| Crystal | Symmetry | Case | measured | Theory | Remark | Result |
|---|---|---|---|---|---|---|
| monoclinic Sr-Mg-Pt compound SrMg₁₁Pt | C2/m, No. 12 | La-on-Sr substitution, substituted fraction x = 1/4 | - | HSE06 | - | substitutional energy -0.60 eV |
| trigonal magnesium cadmium mercury telluride (MgCd₂HgTe₄) | P3m1, No. 156 | - | - | N12-SX | - | calculated energy gap 1.08 eV |
| tetragonal FrLiZnPo₂(100) | I-4m2, No. 119 | slab thickness = 4.6 Å | - | PET-MAD-S 1.6 (machine-learned potential) | - | surface formation energy 0.27 J/m2 |
| monoclinic Co-Pd-Ni compound Co₂PdNi₆ | C2/m, No. 12 | - | - | EAM (force field) | - | min. optical phonon freq. at Γ (imag. as negative) 103.5 cm-1 |
| Sn8Ge7Si | P3m1 | neutral Sn vacancy (site 4 of 8), 48-atom cell | - | HSE06 | - | density of electronic states g(E) within roughly 0.4 eV on either side of the Fermi level 0.155 states/eV per atom |
| Ba4BiSe2 | I41/amd | Y substituting for Ba, 1 in 16 | - | WC | - | density of electronic states g(E) within roughly 0.4 eV on either side of the Fermi level 0.664 states/eV per atom |
| Ba2HgSb2 | Cmc21 | (100) surface, 9.7 Å film | - | HSEsol | doubtful: it includes the strain energy of another functional's geometry | surface formation energy 0.59 J/m2 |
| monoclinic strontium yttrium gold selenide (SrYAuSe₃) | P2₁/m, No. 11 | (010) face, slab thickness = 6.1 Å | - | optB88-vdW | doubtful: it includes the strain energy of another functional's geometry | surface formation energy 0.93 J/m2 |
| monoclinic Ca-Cu-Ga compound Ca₂Cu₂Ga(010) | C2/c, No. 15 | slab thickness = 11.1 Å | - | HSE06 | doubtful: it includes the strain energy of another functional's geometry | surface formation energy 0.86 J/m2 |
| BaSrSi | Pnma | neutral Sr-on-Ba antisite, 24-atom cell | - | HSE06 | - | calculated largest gap near EF 0.411 eV; calculated energy separation between the highest filled and lowest empty states 0.411 eV |
| Mg4Ag5Bi | P4/mmm | (110) surface, 4.8 Å film | - | HISS | - | workfunction 3.84 eV |
| monoclinic rubidium copper telluride (RbCuTe₃) | C2/c, No. 15 | (001) face, slab thickness = 7.7 Å | - | r2SCAN+SOC | - | electron affinity χ 4.56 eV |
| hexagonal Yb-Fe compound YbFe₂ | P6₃/mmc, No. 194 | Co-on-Fe substitution (site 1 of 2), 4.17% Co doping | - | r²SCAN | 4f moments left out | density of electronic states g(E) within roughly 0.4 eV on either side of the Fermi level 0.924 states/eV per atom; spin polarization around the Fermi energy -62.40 %; net magnetic moment of the simulation cell (spin only) 51.87 Bohr magnetons; largest local magnetic moment (spin contribution) 2.425 Bohr magnetons |
| triclinic Ga₈Se₃S₅ | P1, No. 1 | neutral Ga-site vacancy (site 1 of 8), 32-atom supercell, elemental reference states | - | r2SCAN+D3(BJ)-ATM | doubtful: it includes the strain energy of another functional's geometry | ΔEf 3.57 eV |
| monoclinic thallium gold iodide (TlAuI₆) | C2/m, No. 12 | (100) face, slab thickness = 14.4 Å | - | r²SCAN | - | electron affinity χ 5.02 eV |
| zinc blende InP | F-43m, No. 216 | Er-on-In substitution, substituted fraction x = 1/16 | undoped InP (F-43m): band gap = 1.35 eV (300 K) | HISS | doubtful | calculated largest gap near EF 2.036 eV |